First-principles data

We ran SevenNet-l3i5 (machine-learned potential) on B substituting for Zn (site 1 of 3) in CdZn3Se4 in Cm (1 in 12) and found that its substitutional energy is 1.95 eV.

When cobalt incorporated on the nickel sublattice (CoNi) in Ni3Sn-type InNi3 (1 in every 18 substituted) is calculated with HSE (remark: doubtful: it includes the strain energy of another functional's geometry), the substitutional energy is 0.18 eV.

When zinc incorporated on the aluminum sublattice (ZnAl) (next to 11 Al and 1 Ge) in tetragonal Al8Ge in I4/mmm (1 in every 24 substituted) is calculated with GGA-PBEsol (remark: doubtful), the substitutional energy is 0.06 eV.

We ran vdW-DF3-opt2 on Zr substituting for Ca in Ba2SrCa in F-43m (1 in 8) (remark: doubtful: it includes the strain energy of another functional's geometry) and found that its substitutional energy is 2.12 eV.